We ran LDA on ordered W0.5Mo0.5OS in P-6m2, no. 187 (6 GPa) and found that its mean density of states in a window of roughly ±0.2 eV centred on E_F is 0.127 states/eV per atom.
When IrCuAl in Imma (at 12 GPa) is calculated with LDA, the mean density of states in a window of roughly ±0.2 eV centred on E_F is 0.489 states/eV per atom.
We ran LAK on Sr2HfRuO6 in C2/m, no. 12 and found that its mean density of states in a window of roughly ±0.2 eV centred on E_F is 0.282 states/eV per atom, its spin polarisation near the Fermi level is -100 % and its maximum local spin moment is 1.442 μB.
We ran GGA-PBE on Pt3Zn3Sn2 in Pmm2, no. 25 and found that its mean density of states in a window of roughly ±0.2 eV centred on E_F is 0.344 states/eV per atom.
We ran r²SCAN on Ru2CoSn in Fm-3m and found that its mean density of states in a window of roughly ±0.2 eV centred on E_F is 0.754 states/eV per atom, its mean magnitude of the group velocity on the Fermi surface is 3.666 10⁵ m/s, its spin polarisation near the Fermi level is -59.33 % and its maximum local spin moment is 2.421 μB.
When HfVN2 in P-6m2, no. 187 is calculated with GGA-PBE, the mean density of states in a window of roughly ±0.2 eV centred on E_F is 0.471 states/eV per atom and the mean magnitude of the group velocity on the Fermi surface is 3.133 10⁵ m/s.
We ran revPBE on Al3NAs2 in Imm2, no. 44 and found that its mean density of states in a window of roughly ±0.2 eV centred on E_F is 0.024 states/eV per atom.
When ordered Ga0.5Al0.25In0.25As0.75Sb0.25 in Pmm2, no. 25 (-4.5% equibiaxial strain in (010)) is calculated with GGA-PBE, the mean density of states in a window of roughly ±0.2 eV centred on E_F is 0.086 states/eV per atom.